Calculated properties

Mg4NiRhRu2Sb4 in I222, no. 23 by PBEsol → density of states within about 0.4 eV of the Fermi level 0.543 states/eV per atom
Sc3Si in Pm-3m, no. 221 by LDA → density of states within about 0.4 eV of the Fermi level 1.399 states/eV per atom
PtAg15 in P-6m2, no. 187 by r2SCAN+SOC → density of states within about 0.4 eV of the Fermi level 0.288 states/eV per atom
ZrCrRh2 in Pmmm, no. 47 by PBEsol → density of states within about 0.4 eV of the Fermi level 0.847 states/eV per atom, largest spin moment on one atom 2.900 μB
Sc3Ag3VTe8 in R-3m, at 6 GPa by r2SCAN → density of states within about 0.4 eV of the Fermi level 0.325 states/eV per atom, spin polarisation near the Fermi level 45.79 %, largest spin moment on one atom 1.949 μB
C4N5Te3 in P-1, no. 2 by optPBE-vdW → density of states within about 0.4 eV of the Fermi level 0.208 states/eV per atom
URuB4 in Cmmm, no. 65, uniaxially strained by +1% along [001] by r2SCAN+rVV10 → density of states within about 0.4 eV of the Fermi level 0.829 states/eV per atom, energy relative to the unstrained cell 1.213 meV/atom, uniaxial stress, positive in tension 3.586 GPa
Cu3AsTe4 in Pmn2_1, no. 31, biaxial ε∥ = +0.75%, (001) plane by r2SCAN → density of states within about 0.4 eV of the Fermi level 0.407 states/eV per atom, energy relative to the unstrained cell 0.865 meV/atom, mean in-plane stress, positive in tension 0.798 GPa
Ga5AlN3As3 in Cm, on the lattice of Ga5AlN3P3 by r2SCAN → density of states within about 0.4 eV of the Fermi level 0.033 states/eV per atom
Mn2Ge in P63/mmc, no spin by optB88-vdW → density of states within about 0.4 eV of the Fermi level 1.970 states/eV per atom, energy relative to the ferromagnetic start 270.6 meV per Mn atom
Hf3NbO8 in P-4m2, no. 115 by r2SCAN → density of states within about 0.4 eV of the Fermi level 0.293 states/eV per atom
Ti2MoCo6Ni3 in R3m by SCAN → density of states within about 0.4 eV of the Fermi level 0.830 states/eV per atom
Ti3W3Al2C4 in P3m1, no. 156 by r2SCAN → density of states within about 0.4 eV of the Fermi level 0.371 states/eV per atom
MoAu5 in P2/m, no. 10, biaxial ε∥ = +0.8%, (001) plane by PBEsol → density of states within about 0.4 eV of the Fermi level 0.783 states/eV per atom, largest spin moment on one atom 1.328 μB, energy relative to the unstrained cell 0.400 meV/atom, mean in-plane stress, positive in tension 0.636 GPa
MnFe2Si in Fm-3m by r2SCAN → density of states within about 0.4 eV of the Fermi level 0.732 states/eV per atom, spin polarisation near the Fermi level 93.87 %, largest spin moment on one atom 2.880 μB
ScMn2Ga5 in I4/mmm, no. 139, ferromagnetic (110) sheets with alternating magnetization by r2SCAN → density of states within about 0.4 eV of the Fermi level 0.420 states/eV per atom, largest spin moment on one atom 3.162 μB
Pu2C3-type yttrium sesquicarbide, uniaxially strained by -2% along [110] by PBEsol → density of states within about 0.4 eV of the Fermi level 0.328 states/eV per atom, energy relative to the unstrained cell 2.037 meV/atom, uniaxial stress, positive in tension -2.725 GPa
TaW3S7Te in P3m1 by r2SCAN → density of states within about 0.4 eV of the Fermi level 0.202 states/eV per atom
SrCaAu2In8 in Pmm2, no. 25 by PBEsol → density of states within about 0.4 eV of the Fermi level 0.426 states/eV per atom
RuSn2 in I4/mcm by r2SCAN+SOC → density of states within about 0.4 eV of the Fermi level 0.632 states/eV per atom
CmPd3 in Pm-3m, +3% uniaxial strain along [110] by HSEsol → density of states within about 0.4 eV of the Fermi level 0.240 states/eV per atom, largest spin moment on one atom 6.793 μB
MoZn12 in Im-3, no. 204 by r2SCAN → density of states within about 0.4 eV of the Fermi level 0.292 states/eV per atom
Mn4Co8Pb3Si in R-3m, no. 166 by r2SCAN → density of states within about 0.4 eV of the Fermi level 0.551 states/eV per atom, spin polarisation near the Fermi level -0.47 %, largest spin moment on one atom 3.575 μB
IrCoNi2Si8 in R-3m, no. 166, at 6 GPa by HSE06 → density of states within about 0.4 eV of the Fermi level 0.146 states/eV per atom